O_i near the a-HfO2/a-In2O3 interface, 2.5 Å into the amorphous HfO2 from interface 1, bonded to 2 Hf + 1 O at charge +2, bonded to 3 Hf at charge -2 by hybrid DFT (HSE06) (remark: one site in one model; its depth differs with its charge) => total spin moment in charge state +2 0.00 Bohr magnetons, nearest-neighbor distance of the O atom, to O, charge state +2 1.437 Å, intrinsic atomic orbital charge, O atom, q = +2 -0.41 e
α-TeO2 (P41212), Au on Te's site by r2SCAN with HSE06 band edges (remark: spin-orbit coupling matters here, and is left out; less sure for a partly filled d or f shell; the host's gap may be too narrow) => (+1/-1) CTL above the VBM 1.07 eV, (+1/-1) CTL below the CBM 3.10 eV, (-1/-2) CTL above the VBM 2.31 eV, (-1/-2) CTL below the CBM 1.85 eV, (-2/-3) CTL above the VBM 2.66 eV, (-2/-3) CTL below the CBM 1.51 eV
a 6-atom Fe cluster on monolayer 1T-HfS2, lowest form found, unreacted with the surface by DFT-PBEsol (remark: the same calculation in r2SCAN+rVV10 missed its lab check; rests on an intact structure that is metastable against reacting with the surface) => energy released per atom when isolated adatoms aggregate into the cluster (positive if exothermic) -0.34 eV, detachment energy of one atom to an isolated adatom -0.11 eV, energy per atom relative to the bulk metal 1.33 eV, binding energy per atom relative to free atoms (positive = bound) 4.33 eV, energy to split into supported clusters of 4 and 2 atoms -0.06 eV, energy to split into supported clusters of 3 and 3 atoms -0.21 eV
amorphous BN with sp² bonding, reaction B-N + HCl → B-Cl + H-N of one molecule with one B-N bond, at the bond with the lowest transition state found by r2SCAN+rVV10 (remark: barely checked against measurements; the glass is a bond-switching model; probably about 0.2 eV too low, to judge by coupled cluster on molecules; the molecule may have easier ways to react) => E_act with respect to the molecule's most favorable state next to the bond 0.02 eV